Calculated properties

r²SCAN+rVV10 run on Mn_5 supported on single-layer h-BN, energetically best arrangement flat on the substrate (remark: the flat form may be barely stable, or a saddle; its magnetic state differs between methods) finished: shortest Mn-Mn distance within the cluster = 2.63 Å, shortest distance to a surface N atom = 2.98 Å, net Bader charge on the cluster = 0.17 e, net Hirshfeld spin moment on the cluster = 24.6 μB, adhesion energy against the free cluster frozen in this shape (positive if bound) = 0.81 eV